Computed values

lanthanum gallium phosphide La3GaP4 (No. 156) by r2SCAN+rVV10 -> density ρ 4.89 g/cm3, E_compound − E_competing phases 71 meV per atom, cohesive energy Ec 5.16 eV per atom, electronic density of states at the Fermi level N(EF) 0.09 per eV per atom
aluminum oxide Al4O5 (No. 15) by DFT-r2SCAN -> density ρ 3.14 g/cm3, E_compound − E_competing phases 151 meV per atom, cohesive energy Ec 6.09 eV per atom
iron ruthenium technetium oxide FeRuTcO6 (No. 5) by r2SCAN+U -> density ρ 6.23 g/cm3, E_compound − E_competing phases 56 meV per atom
In2SiSe5 (No. 7) by r2SCAN+rVV10 -> density ρ 4.87 g/cm3, E_compound − E_competing phases 23 meV per atom, cohesive energy Ec 3.54 eV per atom
barium indium selenide BaIn2Se4 (No. 66) by DFT-r2SCAN -> density ρ 5.04 g/cm3, cohesive energy Ec 3.68 eV per atom
Cu2Mo2O5 (C2/m) by DFT-r2SCAN -> density ρ 6.46 g/cm3, E_compound − E_competing phases 217 meV per atom, cohesive energy Ec 5.12 eV per atom, electronic density of states at the Fermi level N(EF) 0.27 per eV per atom
MgCdSi (P4/nmm) by DFT-r2SCAN -> density ρ 4.25 g/cm3, E_compound − E_competing phases 100 meV per atom, cohesive energy Ec 2.48 eV per atom, electronic density of states at the Fermi level N(EF) 0.07 per eV per atom
CrNi2Ir (P42/mmc) by DFT-r2SCAN -> density ρ 12.50 g/cm3, E_compound − E_competing phases 28 meV per atom, cohesive energy Ec 5.08 eV per atom, electronic density of states at the Fermi level N(EF) 0.85 per eV per atom
tungsten germanide W2Ge (No. 11) by DFT-r2SCAN -> density ρ 13.31 g/cm3, E_compound − E_competing phases 102 meV per atom, cohesive energy Ec 6.50 eV per atom, electronic density of states at the Fermi level N(EF) 0.32 per eV per atom
titanium aluminum phosphide Ti3AlP4 (No. 6) by r2SCAN+rVV10 -> density ρ 3.71 g/cm3, E_compound − E_competing phases 70 meV per atom, cohesive energy Ec 5.20 eV per atom, electronic density of states at the Fermi level N(EF) 0.33 per eV per atom
intermetallic Zr5GaBi2 (No. 62) by r2SCAN+rVV10 -> density ρ 8.76 g/cm3, E_compound − E_competing phases 29 meV per atom, electronic density of states at the Fermi level N(EF) 0.45 per eV per atom
NaAgCuAuS2 (No. 12) by DFT-r2SCAN -> density ρ 6.42 g/cm3, E_compound − E_competing phases 22 meV per atom, cohesive energy Ec 3.35 eV per atom
VCr3Ni3 (P-6m2) by DFT-r2SCAN -> density ρ 7.89 g/cm3, E_compound − E_competing phases 338 meV per atom, cohesive energy Ec 3.95 eV per atom, electronic density of states at the Fermi level N(EF) 0.69 per eV per atom
intermetallic CaMnBi2 (No. 129) by DFT-r2SCAN -> density ρ 7.53 g/cm3, E_compound − E_competing phases -13 meV per atom, cohesive energy Ec 2.98 eV per atom, electronic density of states at the Fermi level N(EF) 0.23 per eV per atom
rock-salt GaN (Fm-3m) by DFT-r2SCAN -> density ρ 7.42 g/cm3, cohesive energy Ec 3.99 eV per atom [experiment: GaN (P63mc): density 6.15 g/cm³ (298 K), cohesive energy 205.6 kcal/mol (atomization energy per formula unit)]
Al2HfTe5 (C2/m) by r2SCAN+rVV10 -> density ρ 5.63 g/cm3, E_compound − E_competing phases 30 meV per atom, cohesive energy Ec 4.00 eV per atom, electronic density of states at the Fermi level N(EF) 0.14 per eV per atom
LaBi2ScO6 (P21) by r2SCAN+rVV10 -> density ρ 7.84 g/cm3, E_compound − E_competing phases 84 meV per atom, cohesive energy Ec 5.60 eV per atom
copper osmium rhenium sulfide Cu2OsRe3S8 (No. 121) by DFT-r2SCAN -> density ρ 8.06 g/cm3, E_compound − E_competing phases 123 meV per atom, cohesive energy Ec 4.86 eV per atom, electronic density of states at the Fermi level N(EF) 0.12 per eV per atom
HgAlSiSb3 (No. 129) by r2SCAN+rVV10 -> density ρ 7.04 g/cm3, E_compound − E_competing phases 247 meV per atom, cohesive energy Ec 2.78 eV per atom, electronic density of states at the Fermi level N(EF) 0.36 per eV per atom
Cd2AsSe4F (P1) by r2SCAN+rVV10 -> density ρ 5.02 g/cm3, E_compound − E_competing phases 108 meV per atom, cohesive energy Ec 2.86 eV per atom
CuNbO4 (I4/mcm) by DFT-r2SCAN -> density ρ 6.35 g/cm3, E_compound − E_competing phases 79 meV per atom, cohesive energy Ec 5.48 eV per atom
Mn2Fe5GaN8 (Cm) by DFT-r2SCAN -> density ρ 5.36 g/cm3, E_compound − E_competing phases 68 meV per atom, cohesive energy Ec 4.69 eV per atom, electronic density of states at the Fermi level N(EF) 0.19 per eV per atom
nickel palladium oxide NiPd2O3 (No. 15) by r2SCAN+U -> density ρ 7.39 g/cm3, E_compound − E_competing phases 47 meV per atom
Al4As2Se3 (No. 7) by r2SCAN+rVV10 -> density ρ 3.80 g/cm3, E_compound − E_competing phases 8 meV per atom, cohesive energy Ec 4.06 eV per atom
full-Heusler Ba2HgSn by r2SCAN+rVV10 -> density ρ 6.73 g/cm3, E_compound − E_competing phases -28 meV per atom, cohesive energy Ec 2.94 eV per atom
zirconium boride Zr7B3 (No. 166) by DFT-r2SCAN -> density ρ 5.80 g/cm3, E_compound − E_competing phases 181 meV per atom, cohesive energy Ec 6.14 eV per atom, electronic density of states at the Fermi level N(EF) 0.86 per eV per atom
intermetallic ScTaCo4Al2 (No. 123) by DFT-r2SCAN -> density ρ 8.11 g/cm3, E_compound − E_competing phases -34 meV per atom, cohesive energy Ec 5.25 eV per atom, electronic density of states at the Fermi level N(EF) 0.21 per eV per atom
MgGe2Bi2 (No. 12) by r2SCAN+rVV10 -> density ρ 6.98 g/cm3, E_compound − E_competing phases 85 meV per atom, cohesive energy Ec 3.03 eV per atom, electronic density of states at the Fermi level N(EF) 0.20 per eV per atom
lithium mercury arsenide LiHgAs (No. 62) by r2SCAN+rVV10 -> density ρ 7.60 g/cm3, E_compound − E_competing phases 100 meV per atom, cohesive energy Ec 2.09 eV per atom, electronic density of states at the Fermi level N(EF) 0.07 per eV per atom
magnesium scandium selenide Mg2Sc2Se5 (No. 12) by r2SCAN+rVV10 -> density ρ 4.38 g/cm3, E_compound − E_competing phases 16 meV per atom
zinc gallium oxide ZnGa2O2 (No. 2) by DFT-r2SCAN -> density ρ 5.49 g/cm3, E_compound − E_competing phases 34 meV per atom, cohesive energy Ec 3.95 eV per atom, electronic density of states at the Fermi level N(EF) 0.05 per eV per atom
Ag3GaI4 (P63mc) by r2SCAN+rVV10 -> density ρ 5.09 g/cm3, E_compound − E_competing phases 162 meV per atom, cohesive energy Ec 2.49 eV per atom